Computed values

Ba2Pd4ZnGa3 in P-4m2, #115
functional: r2SCAN meta-GGA
L* value: 83
a* (CIELAB colour): -4
yellowness (b*): 13
chroma C*: 13

Tutton salt K2Cu(SO4)2·6H2O
functional: r2SCAN+U
computed energy gap: 2.7 eV

Sr2Rh4SnBi3 in P-4m2, #115
functional: r2SCAN meta-GGA
cell volume per atom: 24 Å³/atom

HoFe2Si2 in I4/mmm, #139
functional: r2SCAN meta-GGA
mean Bader atomic volume of holmium: 15.2 Å³
mean Bader atomic volume of iron: 13.2 Å³
mean Bader atomic volume of silicon: 17.7 Å³

CsNaTeCl6 in P312, #149
functional: r2SCAN shifted to the HSE06 gap + SOC
long-wavelength refractive index: 1.84
optical permittivity ε_opt: 3.39
n at 589 nm: 1.93
long-wavelength birefringence: 0.004
birefringence Δn at 589 nm: 0.002
Abbe number: 11

GaCrF3 in P-1, #2
functional: r2SCAN+U+rVV10
avg. spin mag. moment per Cr (own + induced): 4 μB

TlPuF4 in P4/mmm
functional: r2SCAN+U
number of electrons in occupied 5f states per Pu atom: 5.2
occupied Pu 5f band centre relative to the VBM: -0.57 eV
number of electrons in occupied 2p states per F atom: 5.5
occupied F 2p band centre relative to the VBM: -5.21 eV

Ba2InSb2 in Cmc21, #36
functional: r2SCAN+rVV10
resistivity–mean free path product along the worst axis: 143 ×10⁻¹⁶ Ω m²

Fe5B2P in I4/mcm
functional: r2SCAN meta-GGA
resistivity–mean free path product along the worst axis: 14.4 ×10⁻¹⁶ Ω m²
current spin polarization: 35 %

Sc4IrPd2 in R-3m, #166
functional: r2SCAN meta-GGA
shortest Sc–Pd distance: 2.79 Å
shortest Sc–Ir distance: 2.80 Å

Ni3CuAl2 in Cmmm, #65
functional: r2SCAN meta-GGA
resistivity–mean free path product along the worst axis: 21.6 ×10⁻¹⁶ Ω m²

Ti6ZnBi in P-6m2
functional: r2SCAN meta-GGA
partial DOS of Ti 3d states at EF per eV and Ti atom: 0.65
partial DOS of Zn 3d states at EF per eV and Zn atom: 0.010
partial DOS of Bi 6s states at EF per eV and Bi atom: 0.006
partial DOS of Bi 6p states at EF per eV and Bi atom: 0.13

HfRh in Pnma, #62
functional: r2SCAN meta-GGA
DOS at EF: 0.37 per eV per atom

C11H8ClN3O in P-1, #2
functional: r2SCAN+rVV10
me* at 11° from the ab-plane normal: 2.4 mₑ
me* (8° from [110]): 8.1 mₑ

HfNb3Fe8 in P3m1, #156
functional: r2SCAN meta-GGA
computed energy gap: 0.0 eV

CsLiBeH4 in P21/m, #11
functional: r2SCAN meta-GGA
cell volume per atom: 15 Å³/atom